Computed values

HSE06 on r2SCAN geometries gives an In atom (bonded to 5 O; 3.43 Å from the defect) at an O vacancy with one H 4.2 Å away (charge -1; as H on metal; the missing O was bonded to 2 In and 1 Zn; the metals nearest to the vacant site are In at 1.6 Å, In at 1.8 Å, Zn at 2.2 Å, Zn at 2.6 Å and In at 3.4 Å) in underdense amorphous InGaZnO4 of density 5.24 g/cm³ (remark: such values missed their lab check, which had only other elements; a learned potential made the glass; metals trap two of the electrons, and in HSE06 such forms are almost never as stable as charge +1) a quadrupole coupling constant C_Q of ¹¹⁵In of 110 MHz.

LAK ΔSCF on r2SCAN geometries predicts that a Ga atom (with a share of the trapped electrons; neighbours O at 1.90, 1.93, 2.16 and 2.19 Å; nearest metal Zn at 2.78 Å; 1.78 Å from the defect) at an O vacancy with one H 2.4 Å away (charge -1; as H on metal; the missing O was bonded to 1 Ga and 3 Zn; the metals nearest to the vacant site are Zn at 1.6 Å, Ga at 1.8 Å, Zn at 2.0 Å, Zn at 2.5 Å and Zn at 3.5 Å) in amorphous gallium-zinc oxide (1:2 Ga:Zn) (remark: not checked against measurements; a learned potential made the glass; metals trap two of the electrons, and in HSE06 such forms are almost never as stable as charge +1; without the cell's charged background, about 0.2 eV higher per unit of positive charge) has a ΔBE(Ga 2p) relative to the Ga mean in the defect-free film of -0.18 eV.

HSE06 gives a complex of a substitutional Ta impurity at the Zr site and a substitutional C impurity at the O site in monoclinic ZrO2 (charge 0, spin 1/2, on the O site with 4 Zr at a mean 2.21 Å, about C1 symmetry, nucleus: Zr with 6 O at 2.04 to 2.29 Å and 1 C at 2.35 Å, 2.35 Å from the atom with the most spin) (remark: not checked against measurements; this charge is never the stable one) a ⁹¹Zr quadrupole coupling constant C_Q of -20.4 MHz and a nuclear quadrupole coupling asymmetry η of 0.33.

HSE06 on r2SCAN geometries gives a Ga atom (bonded to 4 O at 1.81 to 1.85 Å) in amorphous gallium-zinc oxide (1:5 Ga:Zn) (quenched structure 6, no defects) (remark: such values missed their lab check; a learned potential made the glass) a ⁷¹Ga NMR quadrupolar coupling parameter C_Q of 6.8 MHz.